Computed values

Calculations on Ti₂MoAlN₂ (Imm2) (P = 8 GPa) with PET-MAD-S 1.6 (machine-learned potential) yield a lowest ω_opt(Γ) (< 0 if imaginary) of 187.1 cm⁻¹.

With r²SCAN+rVV10, we obtain for FeC₂N₂S₂ (C2/m) (-1.5% uniaxial strain parallel to [100]) (remark: not the ground state) a lowest ω_opt(Γ) (< 0 if imaginary) of 124.9 cm⁻¹.

With HSE06+D3(BJ), we obtain for AuGaSe₂ (P1) (in the unit cell of AuGaTe₂) a lowest ω_opt(Γ) (< 0 if imaginary) of 49.53 cm⁻¹.

With HSE06, we obtain for Hf₄TaW₃Si₄ (I-42m) ((001)-plane biaxial strain: -2.25%) a lowest ω_opt(Γ) (< 0 if imaginary) of -35.14 cm⁻¹.